DFT results

According to r²SCAN, the gold-nitrogen pair (AuSi–NSi) in diamond cubic Si (Fd-3m, #227) (in its lowest form at each charge) has a relaxation volume in charge state -1 with the Fermi level at the valence band maximum of -17.9 Å3, a relaxation volume in charge state -1 with the Fermi level at the conduction band minimum of -15.0 Å3, a minimum dE_f/dε over defect orientations for biaxial tensile strain in the (001) plane, q = -1, E$_{F}$ at the VBM of 87 meV/%, a largest (most positive) strain derivative of the formation energy among defect orientations, (001) biaxial tension, charge state -1, Fermi level at the valence band maximum of 162 meV/%, a strain derivative of the defect formation energy for uniaxial stress along [110] (tensile strain positive), charge state -1, E$_{F}$ at the VBM, minimum over defect orientations of 29 meV/% and a strain coefficient of the formation energy (tension positive) for uniaxial loading along [110] with free lateral relaxation, most positive over orientations, charge -1, Fermi level at E$_{V}$ of 123 meV/%.
At the r²SCAN level, the carbon-germanium pair (CO–GeSi) in alpha-quartz SiO$_{2}$ (P3$_{2}$21, #154) (in its lowest form at each charge) (remark: not checked against measurements) shows a relaxation volume in charge state -2 with the Fermi level at the valence band maximum of 10.6 Å3, a relaxation volume in charge state -2 with the Fermi level at the conduction band minimum of -19.2 Å3, a strain derivative of the defect formation energy, dE_f/dε, for biaxial tension in the (001) plane, q = -2, E$_{F}$ at the VBM of -52 meV/%, a strain derivative of the defect formation energy for uniaxial stress along [100] (tensile strain positive), charge state -2, E$_{F}$ at the VBM, minimum over defect orientations of -46 meV/% and a strain coefficient of the formation energy (tension positive) for uniaxial loading along [100] with free lateral relaxation, most positive over orientations, charge -2, Fermi level at E$_{V}$ of 16 meV/%.
According to r²SCAN, the chlorine-yttrium pair (ClO–YZr) in monoclinic ZrO$_{2}$ (in its lowest form at each charge) (remark: not checked against measurements) has a V$_{rel}$ (q = 0) of 7.8 Å3, a slope of the defect formation energy versus biaxial strain in the (001) plane (tensile positive) for charge state 0 of -340 meV/% and a dE_f/dε (uniaxial stress ∥ [100], tensile ε > 0, q = 0) of -33 meV/%.
According to HSE06, arsenic replacing gallium (AsGa) in cubic GaP (in its lowest form at each charge) (remark: not checked against measurements) has a V$_{rel}$ (q = 0) of 8.9 Å3, a slope of the defect formation energy versus biaxial strain in the (001) plane (tensile positive) for charge state 0 of -56 meV/% and a dE_f/dε (uniaxial stress ∥ [110], tensile ε > 0, q = 0) of -27 meV/%.
According to DD-r²SCAN, selenium replacing oxygen (SeO) in α-Al$_{2}$O$_{3}$ (in its lowest form at each charge) (remark: not checked against measurements) has a V$_{rel}$ (q = 0) of 18.1 Å3, a slope of the defect formation energy versus biaxial strain in the (001) plane (tensile positive) for charge state 0 of -492 meV/%, a dE_f/dε for uniaxial stress ∥ [100] (ε > 0 in tension, q = 0, min. over orientations) of -178 meV/% and a rate of change of the formation energy with uniaxial-stress tensile strain along [100], q = 0, highest value over orientations of -172 meV/%.
According to r²SCAN, Nb on Hf's site next to S on O's site in monoclinic HfO2 (P21/c) (in its lowest form at each charge) (remark: not checked against measurements) has a V$_{rel}$ (q = 0) of 2.4 Å3.
According to DD-r²SCAN, Al on Ga's site next to Mg on Ga's site in beta-Ga2O3 (C2/m) (in its lowest form at each charge) (remark: not checked against measurements) has a relaxation volume in charge state +1 with the Fermi level at the valence band maximum of 2.2 Å3 and a relaxation volume in charge state +1 with the Fermi level at the conduction band minimum of 9.4 Å3.
According to DD-r²SCAN, Al on Si's site next to Sc on Si's site in 4H-SiC (P63mc) (in its lowest form at each charge) (remark: the pair may not be bound; not checked against measurements) has a relaxation volume in charge state -2 with the Fermi level at the valence band maximum of 13.9 Å3, a relaxation volume in charge state -2 with the Fermi level at the conduction band minimum of 13.0 Å3, a strain derivative of the defect formation energy, dE_f/dε, for biaxial tension in the (001) plane, q = -2, E$_{F}$ at the VBM of -365 meV/%, a strain derivative of the defect formation energy for uniaxial stress along [100] (tensile strain positive), charge state -2, E$_{F}$ at the VBM, minimum over defect orientations of -147 meV/% and a strain coefficient of the formation energy (tension positive) for uniaxial loading along [100] with free lateral relaxation, most positive over orientations, charge -2, Fermi level at E$_{V}$ of -145 meV/%.
According to r²SCAN, Si on Hf's site next to Ti on Hf's site in HfSiO4 (I41/amd) (in its lowest form at each charge) (remark: not checked against measurements) has a V$_{rel}$ (q = 0) of -14.8 Å3, a slope of the defect formation energy versus biaxial strain in the (001) plane (tensile positive) for charge state 0 of 477 meV/%, a dE_f/dε for uniaxial stress ∥ [100] (ε > 0 in tension, q = 0, min. over orientations) of 200 meV/% and a rate of change of the formation energy with uniaxial-stress tensile strain along [100], q = 0, highest value over orientations of 253 meV/%.
According to r²SCAN, the carbon-carbon pair (CN–CN) in sinoite (Si$_{2}$N$_{2}$O) (in its lowest form at each charge) (remark: not checked against measurements) has a relaxation volume in charge state +2 with the Fermi level at the valence band maximum of 2.9 Å3, a relaxation volume in charge state +2 with the Fermi level at the conduction band minimum of 24.1 Å3, a strain derivative of the defect formation energy, dE_f/dε, for biaxial tension in the (001) plane, q = +2, E$_{F}$ at the VBM of 115 meV/% and a ∂E$_{form}$/∂ε for [100] uniaxial loading with free lateral relaxation, tensile strain positive, charge +2, Fermi energy at the VBM of -27 meV/%.
According to DD-r²SCAN, the carbon-calcium pair (CN–CaAl) in wurtzite AlN (P6$_{3}$mc, #186) (in its lowest form at each charge) (remark: the pair may not be bound; not checked against measurements) has a relaxation volume in charge state -2 with the Fermi level at the valence band maximum of 17.1 Å3, a relaxation volume in charge state -2 with the Fermi level at the conduction band minimum of 3.1 Å3, a strain derivative of the defect formation energy, dE_f/dε, for biaxial tension in the (001) plane, q = -2, E$_{F}$ at the VBM of -709 meV/% and a ∂E$_{form}$/∂ε for [100] uniaxial loading with free lateral relaxation, tensile strain positive, charge -2, Fermi energy at the VBM of -252 meV/%.
At the r²SCAN level, I trapped at a vacancy of C in TiC (Fm-3m) (I next to 6 Ti and 12 C) (remark: rough, from a coarse k-mesh) shows a relaxation volume of 21.1 Å3.
At the HSE06 level, Al on Ge's site next to a vacancy of O in α-quartz GeO2 (P3121) (in its lowest form at each charge) (remark: not checked against measurements) shows a relaxation volume in charge state +1 with the Fermi level at the valence band maximum of -12.5 Å3, a relaxation volume in charge state +1 with the Fermi level at the conduction band minimum of -3.5 Å3, a strain derivative of the defect formation energy, dE_f/dε, for biaxial tension in the (001) plane, q = +1, E$_{F}$ at the VBM of 78 meV/%, a strain derivative of the defect formation energy for uniaxial stress along [100] (tensile strain positive), charge state +1, E$_{F}$ at the VBM, minimum over defect orientations of -58 meV/% and a strain coefficient of the formation energy (tension positive) for uniaxial loading along [100] with free lateral relaxation, most positive over orientations, charge +1, Fermi level at E$_{V}$ of 89 meV/%.
At the r²SCAN level, Mg on Si's site next to interstitial H in β-Si3N4 (P63/m) (in its lowest form at each charge) (remark: not checked against measurements) shows a V$_{rel}$ (q = 0) of 10.8 Å3.
According to r²SCAN, helium diffusing interstitially in Ni$_{2}$Al$_{3}$ (P-3m1, #164) (at the highest saddle for diffusion in three dimensions, He next to 2 Ni and 1 Al) (remark: rough, from a coarse k-mesh) has a relaxation volume of 11.6 Å3.
At the HSE06 level, the fluorine-vacancy pair (FO–VO) in zircon (ZrSiO$_{4}$) (in its lowest form at each charge) (remark: not checked against measurements) shows a relaxation volume in charge state +3 with the Fermi level at the valence band maximum of 5.3 Å3, a relaxation volume in charge state +3 with the Fermi level at the conduction band minimum of 18.5 Å3, a strain derivative of the defect formation energy, dE_f/dε, for biaxial tension in the (001) plane, q = +3, E$_{F}$ at the VBM of -92 meV/%, a strain derivative of the defect formation energy for uniaxial stress along [100] (tensile strain positive), charge state +3, E$_{F}$ at the VBM, minimum over defect orientations of -81 meV/% and a strain coefficient of the formation energy (tension positive) for uniaxial loading along [100] with free lateral relaxation, most positive over orientations, charge +3, Fermi level at E$_{V}$ of -7 meV/%.
According to DD-r²SCAN, scandium replacing boron (ScB) in cubic BAs (in its lowest form at each charge) (remark: not checked against measurements) has a relaxation volume in charge state +1 with the Fermi level at the valence band maximum of 20.5 Å3, a relaxation volume in charge state +1 with the Fermi level at the conduction band minimum of 19.4 Å3, a strain derivative of the defect formation energy, dE_f/dε, for biaxial tension in the (001) plane, q = +1, E$_{F}$ at the VBM of -285 meV/%, a strain derivative of the defect formation energy for uniaxial stress along [110] (tensile strain positive), charge state +1, E$_{F}$ at the VBM, minimum over defect orientations of -194 meV/% and a strain coefficient of the formation energy (tension positive) for uniaxial loading along [110] with free lateral relaxation, most positive over orientations, charge +1, Fermi level at E$_{V}$ of -86 meV/%.
At the DD-r²SCAN level, Fe on Ga's site next to O on N's site in wurtzite GaN (P63mc) (in its lowest form at each charge) (remark: not checked against measurements) shows a relaxation volume in charge state +1 with the Fermi level at the valence band maximum of 1.5 Å3, a relaxation volume in charge state +1 with the Fermi level at the conduction band minimum of 7.6 Å3, a strain derivative of the defect formation energy, dE_f/dε, for biaxial tension in the (001) plane, q = +1, E$_{F}$ at the VBM of -73 meV/%, a strain derivative of the defect formation energy for uniaxial stress along [100] (tensile strain positive), charge state +1, E$_{F}$ at the VBM, minimum over defect orientations of -28 meV/% and a strain coefficient of the formation energy (tension positive) for uniaxial loading along [100] with free lateral relaxation, most positive over orientations, charge +1, Fermi level at E$_{V}$ of -18 meV/%.
At the r²SCAN level, the bound C–vacancy pair, with the vacancy on the W site, in WN (Pm-3m, #221) (C next to 5 W) (remark: rough, from a coarse k-mesh) shows a relaxation volume of 1.4 Å3.
According to HSEsol, calcium replacing tin (CaSn) in rutile SnO$_{2}$ (P4$_{2}$/mnm, #136) (in its lowest form at each charge) (remark: not checked against measurements) has a relaxation volume in charge state -2 with the Fermi level at the valence band maximum of 11.8 Å3, a relaxation volume in charge state -2 with the Fermi level at the conduction band minimum of -5.3 Å3, a strain derivative of the defect formation energy, dE_f/dε, for biaxial tension in the (001) plane, q = -2, E$_{F}$ at the VBM of -189 meV/% and a ∂E$_{form}$/∂ε for [100] uniaxial loading with free lateral relaxation, tensile strain positive, charge -2, Fermi energy at the VBM of -38 meV/%.
According to r²SCAN, carbon diffusing interstitially in MoP (P-6m2, #187) (at the highest saddle for diffusion in three dimensions, C next to 1 P and 1 Mo, host P displaced off the lattice sites) (remark: rough, from a coarse k-mesh) has a relaxation volume of 10.9 Å3.
At the HSE06 level, interstitial He in CaF2 (Fm-3m) (in the lowest form on its migration path) (remark: not checked against measurements) shows a V$_{rel}$ (q = 0) of 2.6 Å3.
According to HSE06, the carbon-gallium pair (CAs–GaAs) in zinc-blende GaAs (in its lowest form at each charge) (remark: the spin is unsure) has a relaxation volume in charge state +1 with the Fermi level at the valence band maximum of -14.4 Å3, a relaxation volume in charge state +1 with the Fermi level at the conduction band minimum of 4.4 Å3, a minimum dE_f/dε over defect orientations for biaxial tensile strain in the (001) plane, q = +1, E$_{F}$ at the VBM of 44 meV/%, a largest (most positive) strain derivative of the formation energy among defect orientations, (001) biaxial tension, charge state +1, Fermi level at the valence band maximum of 90 meV/%, a strain derivative of the defect formation energy for uniaxial stress along [110] (tensile strain positive), charge state +1, E$_{F}$ at the VBM, minimum over defect orientations of -22 meV/% and a strain coefficient of the formation energy (tension positive) for uniaxial loading along [110] with free lateral relaxation, most positive over orientations, charge +1, Fermi level at E$_{V}$ of 65 meV/%.
At the r²SCAN level, the carbon-vacancy pair (CP–VP) in zinc-blende InP (in its lowest form at each charge) shows a V$_{rel}$ (q = 0) of -30.9 Å3, a lower bound over defect orientations of the formation energy change per unit tensile biaxial strain in the (001) plane, defect charge 0 of 85 meV/%, a (dE_f/dε_∥)_max over orientations, (001) biaxial strain, tension positive, q = 0 of 161 meV/%, a dE_f/dε for uniaxial stress ∥ [110] (ε > 0 in tension, q = 0, min. over orientations) of 26 meV/% and a rate of change of the formation energy with uniaxial-stress tensile strain along [110], q = 0, highest value over orientations of 120 meV/%.